First-principles data

| Compound | Space group | System | Theory | Remark | Result |
|---|---|---|---|---|---|
| SnSi₂Ge₃ | P3m1, No. 156 | +2.4% uniaxial strain along [1-100], other dimensions held | PET-OMAD-S (machine-learned potential) | - | strain energy Es 4.702 meV/atom; uniaxial stress (tension positive) 2.632 GPa |
| VTaS₅ | I4mm, No. 107 | - | LDA | - | DOS near EF (about ±0.2 eV) 0.612 states/eV per atom |
| ordered W₀.₂₅Mo₀.₇₅Ru₃ | Pmm2, No. 25 | - | PET-OMat-S (machine-learned potential) | - | bulk modulus B 251 GPa |
| CuTiSb | P6₃/mmc, No. 194 | on the lattice of TiCuBi | vdW-DF | - | theoretical bandgap energy 0.00 eV |
| BiSbSTe2 | - | sheet | MACE-MPA-0+D3(BJ) (machine-learned potential) | without LO-TO splitting | top zone-centre optical mode 262 1/cm |
| Cr3Si-type V₃Ge | - | - | LDA | - | DOS near EF (about ±0.2 eV) 1.518 states/eV per atom |
| ReSc₂O₅ | P4/n, No. 85 | - | PBEsol | doubtful | me* 0.49 m0 |
| ScLaB₂O₆ | R3̄, No. 148 | -1.5% uniaxial strain along [11-20] | r2SCAN | - | mean atomic volume 11.8 Å^3/atom |
| Al₂MoTi | P4/mmm, No. 123 | - | BLYP | doubtful | average electron speed at the Fermi level 2.855 10⁵ m/s |
| Zr₂Hf₂N₃ | R3m, No. 160 | -0.75% biaxial strain in the (10-10) plane | PET-OMAD-S (machine-learned potential) | - | mean atomic volume 13.1 Å^3/atom |
| Hg3Cd3SeTe5 | P3m1 | - | HSE06 | - | theoretical bandgap energy 0.49 eV |
| Cu₈Au₂RuGd | P6₃/mmc, No. 194 | - | PBE+U | - | a-axis lattice constant 4.982 Å; cell parameter along the c axis 16.46 Å |